r2SCAN meta-GGA gives RuIr2Zn9 (I4/mmm) a formation energy from the elements of -0.24 eV atom⁻¹.
r2SCAN meta-GGA gives PbLa2ZrO7 (Imma) a calculated bandgap of 2.49 eV.
r2SCAN meta-GGA predicts that Li7Nb9O18 (P6_3/mmc) has a formation energy from the elements of -2.61 eV atom⁻¹.
r²SCAN+rVV10 predicts that CsInS2 (C2) has a shear elastic modulus of 12 GPa and a tensile modulus of 32 GPa.
r²SCAN+rVV10 gives BiSbTeSe2 (R3m) a net magnetization of 0.00 μB per atom.
As measured, BaGe2 (Pnma) has a band gap of 1.0 eV (orthorhombic). HSE06 hybrid DFT predicts that BaGe2 (Pnma) has a calculated min. direct gap of 1.11 eV and a calculated band gap including spin-orbit coupling of 0.99 eV.
r2SCAN meta-GGA gives Mg2Ir4Hg2Al (I4/mmm) (no spin) a calculated bandgap of 0.00 eV.
r2SCAN meta-GGA predicts that Ga2GeO5 (P-1) has a net magnetization of 0.00 μB per atom.
r2SCAN meta-GGA predicts that Y7Ir16O45(BO3) (P31m) has a ρ_calc of 8.35 g/cm^3, a decomposition energy ΔE_d (compound minus competing phases) of 106 meV per atom and an atomization energy per atom of 5.55 eV atom⁻¹.
In the lab, ScP (Fm-3m) shows a band gap of 1.1 eV (p to d gap) and a density of 3.28 g/cm³ (X-ray). HSE06+D3 gives zincblende ScP a calculated min. direct gap of 2.38 eV and a ρ_calc of 2.53 g/cm^3.
r2SCAN meta-GGA predicts that AcSeF (001) (P4/nmm) has a valence band maximum below the vacuum level of 6.26 eV.
r2SCAN meta-GGA predicts that Ni4Ga3Ge4 (R3m) has a net magnetization of 0.00 μB per atom.
r2SCAN meta-GGA predicts that Hf6O11F2 (P-1) has a bulk modulus K of 104 GPa.
r2SCAN meta-GGA gives Ba2Sr4La3W6N18 (Immm) a cell volume per atom of 15.1 A^3/atom.
Experiment gives CuInSe2 (chalcopyrite, I-42d) a bulk modulus of 48 GPa. r²SCAN+rVV10 gives CuInSe2 (Pbam) a bulk modulus K of 54 GPa.
r2SCAN meta-GGA predicts that the (100) surface of ZnBeSiO4 (I-4) has a γ_surf of 1.49 J/m^2.
r²SCAN+rVV10 gives Al2SnTe (I-42d) a ρ_calc of 4.15 g/cm^3, a decomposition energy ΔE_d (compound minus competing phases) of 82 meV per atom and an atomization energy per atom of 3.50 eV atom⁻¹.
r2SCAN meta-GGA gives Na4HgTe2 (P4/mmm) a formation energy from the elements of -0.92 eV atom⁻¹.
r2SCAN meta-GGA gives WClF3 (Immm) a cell volume per atom of 17.5 A^3/atom.
r²SCAN+rVV10 predicts that Na2Mg4GaAlTe8 (P1) has a ρ_calc of 3.88 g/cm^3, a decomposition energy ΔE_d (compound minus competing phases) of 39 meV per atom and an atomization energy per atom of 3.13 eV atom⁻¹.
r2SCAN meta-GGA predicts that Mn4AlBi2Sb2 (P4_2/m) has a cell volume per atom of 22.6 A^3/atom.
the study of a defect (r²SCAN, against HSE06's band edges) predicts that Zn on Al's site in AgAlSnSe4 (I-4) has an E_form (mid-gap Fermi level, growth conditions favoring the defect) of 0.40 eV.
r²SCAN+rVV10 gives Bi3Mn2SbSeS7 (Cm) a lowest optical phonon frequency at Γ of 16 cm-1.
HSE06 hybrid DFT predicts that BiSb2AsO6 (P-1) has a calculated min. direct gap of 3.47 eV.
r2SCAN meta-GGA gives HfV2O7 (C2/c) a ρ_calc of 3.87 g/cm^3, a decomposition energy ΔE_d (compound minus competing phases) of 52 meV per atom and an atomization energy per atom of 6.42 eV atom⁻¹.
r2SCAN meta-GGA predicts that Co2ZrGe (Pnma) has a shear elastic modulus of 57 GPa and a tensile modulus of 152 GPa.
r2SCAN meta-GGA predicts that Ag22Cu8TiTa8MoTe40 (P-4) has a cell volume per atom of 31.2 A^3/atom.
r2SCAN meta-GGA gives MoIr5Pt3 (100) (P4_2/mcm) a work function of 5.26 eV.
r²SCAN+rVV10 gives Tl2CuVSe4 (Pmn21) a formation energy from the elements of -0.57 eV atom⁻¹.
r²SCAN+rVV10 gives CsHfReN4 (R-3m) a cell volume per atom of 22.2 A^3/atom.
r²SCAN+rVV10 predicts that InGa3Sb2As2 (C2) has a net magnetization of 0.00 μB per atom.
RPBE gives LiNi4Zn4GaGe2 (Imma) (remark: −0.14 eV and −0.52 eV on other faces) a ΔE_O (RPBE) of -0.31 eV.